{"compound": "α-quartz SiO2", "space_group": "P3221", "system": "vacancy of Si, charge -4, atom: O with 1 Si at 1.54 Å, 1.7 Å from the defect", "method": "r²SCAN ΔSCF", "remark": "such values missed their lab check", "core-hole screening component of the oxygen 1s XPS chemical shift vs. the defect-free crystal [eV]": -0.57}
{"compound": "bilayer of a-HfO2 on top of a-Al2O3", "system": "O atom (bonded to 3 Hf at 2.06 to 2.22 Å; 3.3 Å from the defect's centre; 2.6 Å into the amorphous HfO2 from the interface) at an O vacancy (charge +2; 0.3 Å into the amorphous Al2O3 from the interface) in a stack", "method": "PBEsol ΔSCF on HSE06 geometries", "remark": "atoms' shifts narrowly missed their lab check; one small model of the interface; includes a wider rearrangement of the stack; atoms move off their sites; the defect has rebonded away from its first site", "final-state (screening) contribution to the O 1s binding energy shift relative to the same atom in the defect-free structure [eV]": 0.01}
{"compound": "SiO2/4H-SiC structure (polar faces) after nitridation", "system": "O atom (bonded to 3 Si at 1.82 to 1.86 Å; 4.2 Å from the defect's centre; 1.0 Å into the amorphous SiO2 from the interface at the Si face (0001) of 4H-SiC) at an O vacancy (charge +2; 3.0 Å into the amorphous SiO2 from the interface at the Si face (0001) of 4H-SiC) in a stack", "method": "PBEsol ΔSCF on HSE06 geometries", "remark": "atoms' shifts narrowly missed their lab check; one small model of the interface", "final-state (screening) contribution to the O 1s binding energy shift relative to the same atom in the defect-free structure [eV]": -0.42}